DFT results

| crystal | symmetry | case | method | average nearest-neighbor distance [Å] | slab thickness d between the centres of the outermost atoms [Å] | shortest interatomic contact [Å] |
|---|---|---|---|---|---|---|
| SnGeN2 (0 1 0) surface | Ima2 | 7.8 Å film | DFT-PBE | 1.924 | 5.964 | 1.749 |